compound & space group & method & energy of formation [eV/atom] \\
\hline
Rh2PtCu & R3m & r2SCAN & 0.0 \\